Calculated properties

## Si/Ti-terminated Ti5Si3(0001) with one Ti atom 3.8 Å below the surface replaced by P
r2SCAN+rVV10 on rescaled rev-vdW-DF2 geometries results
remark: the same calculation in rev-vdW-DF2 missed its lab check on pure metals; the slab may have a lower magnetic state
P-on-Ti defect formation energy E_f (chemical potentials: gas-phase PH3 − 3/2 H2 for P, elemental solid for Ti): 2.07 eV

## N substituting for one Cu atom in the first layer of the Cu(100) surface, N relaxes off the site
rev-vdW-DF2 results
remark: this method missed its lab check on pure metals
N-on-Cu defect formation energy E_f (chemical potentials: gas-phase NH3 − 3/2 H2 for N, elemental solid for Cu): 2.12 eV
impurity segregation energy, E(this site) − E(same site type 5.4 Å deep): -1.34 eV

## Cl in place of one Pd atom in the top plane of the Pd(111) surface, Cl relaxes off the site
r2SCAN+rVV10 on rescaled rev-vdW-DF2 geometries results
remark: the same calculation in rev-vdW-DF2 missed its lab check on pure metals
incorporation energy of Cl in place of Pd (Cl supplied by gaseous HCl minus ½ H2, displaced atom going to crystalline Pd): -0.23 eV
impurity segregation energy, E(this site) − E(same site type 4.5 Å deep): -2.35 eV

## B substituting for one Si atom in the outermost atomic layer of Si-terminated TaSi2(10-12)
RPBE on rescaled rev-vdW-DF2 geometries results
remark: the same calculation in rev-vdW-DF2 missed its lab check on pure metals
B-on-Si defect formation energy E_f (chemical potentials: gas-phase BH3 − 3/2 H2 for B, elemental solid for Si): 0.42 eV
impurity segregation energy, E(this site) − E(same site type 4.2 Å deep): -0.25 eV

## single S impurity on a subsurface Ni site 5.2 Å deep in ferromagnetic Ni(100)
rev-vdW-DF2 results
remark: this method missed its lab check on pure metals
ΔE_subst with H2S(g) → S + H2(g) as the S source and ferromagnetic Ni(s) as the Ni sink: 0.25 eV

## substitutional Mo at a site 4.6 Å below the W(100) surface
RPBE on rescaled rev-vdW-DF2 geometries results
remark: the same calculation in rev-vdW-DF2 missed its lab check on pure metals
substitutional formation energy E_form (Mo supplied by solid molybdenum, W removed to solid tungsten): -0.05 eV

## substitutional germanium impurity on a host site 4.0 Å below the stepped (321) face of molybdenum
rev-vdW-DF2 results
remark: this method missed its lab check on pure metals
substitutional formation energy E_form (Ge supplied by solid germanium, Mo removed to solid molybdenum): 0.13 eV

## substitutional Cu on one Si site 4.4 Å below the Si-terminated (112) surface of tetragonal MoSi2
r2SCAN+rVV10 on rescaled rev-vdW-DF2 geometries results
remark: the same calculation in rev-vdW-DF2 missed its lab check on pure metals
substitutional formation energy E_form (Cu supplied by solid copper, Si removed to solid silicon): 1.79 eV

## substitutional As at a site 3.7 Å below the Rh(100) surface
rev-vdW-DF2 results
remark: this method missed its lab check on pure metals
As-on-Rh defect formation energy E_f (chemical potentials: gas-phase AsH3 − 3/2 H2 for As, elemental solid for Rh): -0.81 eV

## gold in place of an titanium atom in amorphous Ti42Si8N50, mean over sites
RPBE on r2SCAN geometries results
remark: not checked against measurements; a learned potential made the glass
substitutional energy with respect to bulk gold and bulk titanium: 3.58 eV

## Al in place of one Ni atom 0.7 Å below the Ni-terminated δ-Ni2Si(100) surface, axes b < a < c, Al relaxes off the site
r2SCAN+rVV10 on rescaled rev-vdW-DF2 geometries results
remark: the same calculation in rev-vdW-DF2 missed its lab check on pure metals; the clean slab may be magnetic
formation energy of substitutional Al on the Ni site, referenced to solid Al and ferromagnetic solid Ni: 0.13 eV

## C in place of one Si atom 3.0 Å below the Si-terminated NiSi2(111) surface, C relaxes off the site
r2SCAN+rVV10 on rescaled rev-vdW-DF2 geometries results
remark: the same calculation in rev-vdW-DF2 missed its lab check on pure metals; a whole plane shifted sideways, so it may depend on the slab's size
substitutional incorporation energy (C supplied by gaseous CH4 minus 2 H2, displaced Si going to crystalline Si): 5.27 eV

## substitutional Ti at a site 4.6 Å below the Pt(111) surface
rev-vdW-DF2 results
remark: this method missed its lab check on pure metals
substitutional formation energy E_form (Ti supplied by solid titanium, Pt removed to solid platinum): -4.00 eV

## Ni/Si-terminated NiSi(111) with one Ni atom 1.7 Å below the surface replaced by Pt, axes b < a < c
RPBE on rescaled rev-vdW-DF2 geometries results
remark: the same calculation in rev-vdW-DF2 missed its lab check on pure metals
formation energy of substitutional Pt on the Ni site, referenced to solid Pt and ferromagnetic solid Ni: -0.34 eV
impurity segregation energy, E(this site) − E(same site type 4.0 Å deep): -0.08 eV

## Al in place of one Si atom 0.6 Å below the Si-terminated C54-TiSi2(111) surface, axes a < b < c
r2SCAN+rVV10 on rescaled rev-vdW-DF2 geometries results
remark: the same calculation in rev-vdW-DF2 missed its lab check on pure metals; the clean surface is partly reconstructed
substitutional formation energy E_form (Al supplied by solid aluminum, Si removed to solid silicon): 0.41 eV
impurity segregation energy, E(this site) − E(same site type 4.4 Å deep): 0.14 eV

## As in place of one W atom 3.1 Å below the Si-terminated tetragonal WSi2(112) surface, As relaxes off the site
r2SCAN+rVV10 on rescaled rev-vdW-DF2 geometries results
remark: the same calculation in rev-vdW-DF2 missed its lab check on pure metals; metastable, as a structure with a displaced host atom lies lower
As-on-W defect formation energy E_f (chemical potentials: gas-phase AsH3 − 3/2 H2 for As, elemental solid for W): 3.41 eV
impurity segregation energy, E(this site) − E(same site type 5.1 Å deep): -0.91 eV

## Mo-substituted IrAl(110) (one Al replaced in the terminating Al/Ir plane)
RPBE on rescaled rev-vdW-DF2 geometries results
remark: the same calculation in rev-vdW-DF2 missed its lab check on pure metals
substitutional formation energy E_form (Mo supplied by solid molybdenum, Al removed to solid aluminum): 2.24 eV
impurity segregation energy, E(this site) − E(same site type 4.4 Å deep): -1.07 eV

## substitutional Si at a site 2.4 Å below the Al(111) surface
BEEF-vdW on rescaled rev-vdW-DF2 geometries results
remark: the same calculation in rev-vdW-DF2 missed its lab check on pure metals
substitutional formation energy E_form (Si supplied by solid silicon, Al removed to solid aluminum): 0.46 eV
impurity segregation energy, E(this site) − E(same site type 4.7 Å deep): -0.04 eV

## substitutional Mg at the Cu site 3.5 Å below the Al-terminated θ-CuAl2(001) surface
RPBE on rescaled rev-vdW-DF2 geometries results
remark: the same calculation in rev-vdW-DF2 missed its lab check on pure metals
substitutional formation energy E_form (Mg supplied by solid magnesium, Cu removed to solid copper): 1.63 eV

## Al/Sc-terminated Al3Sc(111) with one Al atom 2.5 Å below the surface replaced by Pd
r2SCAN+rVV10 on rescaled rev-vdW-DF2 geometries results
remark: the same calculation in rev-vdW-DF2 missed its lab check on pure metals
substitutional formation energy E_form (Pd supplied by solid palladium, Al removed to solid aluminum): -0.69 eV
impurity segregation energy, E(this site) − E(same site type 4.9 Å deep): 0.19 eV

## one Zr-for-Si substitution 4.5 Å deep in CoSi2(111) with Si termination
RPBE on rescaled rev-vdW-DF2 geometries results
remark: the same calculation in rev-vdW-DF2 missed its lab check on pure metals; the thin clean slab is slightly more stable with its upper planes slid
substitutional formation energy E_form (Zr supplied by solid zirconium, Si removed to solid silicon): 0.47 eV
impurity segregation energy, E(this site) − E(same site type 6.1 Å deep): -0.03 eV

## Mo substituting for one Al atom in the first atomic layer of Al-terminated γ-TiAl(110), indices of the four-atom cell
BEEF-vdW on rescaled rev-vdW-DF2 geometries results
remark: the same calculation in rev-vdW-DF2 missed its lab check on pure metals
substitutional formation energy E_form (Mo supplied by solid molybdenum, Al removed to solid aluminum): 1.41 eV
impurity segregation energy, E(this site) − E(same site type 5.5 Å deep): 0.70 eV

## Zn substituting for one Ir atom in the first layer of the Ir(111) surface
BEEF-vdW on rescaled rev-vdW-DF2 geometries results
remark: the same calculation in rev-vdW-DF2 missed its lab check on pure metals
substitutional formation energy E_form (Zn supplied by solid zinc, Ir removed to solid iridium): -0.76 eV
impurity segregation energy, E(this site) − E(same site type 4.4 Å deep): -0.91 eV

## Al/Ni-terminated NiAl(110) with one Ni atom 0.2 Å below the surface replaced by Sn, Sn relaxes off the site
rev-vdW-DF2 results
remark: this method missed its lab check on pure metals
substitution energy (Sn taken from solid α-Sn, Ni returned to ferromagnetic solid Ni): 0.27 eV
impurity segregation energy, E(this site) − E(same site type 4.2 Å deep): -3.36 eV

## one silver atom incorporated on the iridium sublattice of IrSi at 0.8 Å below the silicon-terminated (011) face, axes b < a < c
RPBE on rescaled rev-vdW-DF2 geometries results
remark: the same calculation in rev-vdW-DF2 missed its lab check on pure metals
substitutional formation energy E_form (Ag supplied by solid silver, Ir removed to solid iridium): 0.95 eV
impurity segregation energy, E(this site) − E(same site type 3.5 Å deep): -0.49 eV

## N substituting for one Ru atom in the first layer of the Ru(0001) surface, N relaxes off the site
RPBE on rescaled rev-vdW-DF2 geometries results
remark: the same calculation in rev-vdW-DF2 missed its lab check on pure metals; metastable, as the impurity lies lower away from the site
N-on-Ru defect formation energy E_f (chemical potentials: gas-phase NH3 − 3/2 H2 for N, elemental solid for Ru): 1.87 eV
impurity segregation energy, E(this site) − E(same site type 4.2 Å deep): -2.46 eV

## F in place of one Si atom in the top plane of the Ru/Si-terminated CsCl-type RuSi(110) surface, F relaxes off the site
rev-vdW-DF2 results
remark: this method missed its lab check on pure metals
incorporation energy of F in place of Si (F supplied by gaseous HF minus ½ H2, displaced atom going to crystalline Si): 1.42 eV
impurity segregation energy, E(this site) − E(same site type 4.2 Å deep): -2.27 eV

## one Ni-for-Al substitution 1.1 Å deep in Al3Ti(110) with Al termination
r2SCAN+rVV10 on rescaled rev-vdW-DF2 geometries results
remark: the same calculation in rev-vdW-DF2 missed its lab check on pure metals
E_sub (Ni replacing Al, vs. solid Al and FM solid Ni): 0.82 eV
impurity segregation energy, E(this site) − E(same site type 4.0 Å deep): -0.26 eV

## Hf substituting for one Si atom in the outermost atomic layer of Si-terminated PtSi(011), axes b < a < c
rev-vdW-DF2 results
remark: this method missed its lab check on pure metals
substitutional formation energy E_form (Hf supplied by solid hafnium, Si removed to solid silicon): 0.31 eV
impurity segregation energy, E(this site) − E(same site type 5.1 Å deep): 0.14 eV

## Co/Si-terminated CoSi(100) with one Si atom 4.4 Å below the surface replaced by Ni
rev-vdW-DF2 results
remark: this method missed its lab check on pure metals; the clean slab may be magnetic
E_sub (Ni replacing Si, vs. solid Si and FM solid Ni): 1.58 eV

## Ru on Ni's site in amorphous Ni60Nb40, mean over sites
r2SCAN results
remark: not checked against measurements; a learned potential made the glass; only 2 sites gave a value
substitutional energy with respect to bulk ruthenium and bulk nickel: 0.09 eV

## Ru in place of one N atom 4.8 Å below the N-terminated ε-TaN(10-11) surface, Ru relaxes off the site
RPBE on rescaled rev-vdW-DF2 geometries results
remark: the same calculation in rev-vdW-DF2 missed its lab check on pure metals
substitution energy (Ru taken from solid Ru, N returned to gaseous NH3 minus 3/2 H2): 6.08 eV